Simulation summary

Compound; Space group; System; Method; Thermoelectric power at 900 K and a carrier density of 1e+18 cm⁻³ [μV K⁻¹]; Thermoelectric power at 900 K and a carrier density of 1e+19 cm⁻³ [μV K⁻¹]; Thermoelectric power at 900 K and a carrier density of 1e+20 cm⁻³ [μV K⁻¹]; Thermoelectric power at 900 K and a carrier density of 1e+21 cm⁻³ [μV K⁻¹]
Nb9VO25; I-4; electrons; r²SCAN + spin-orbit coupling; -682; -484; -287; -112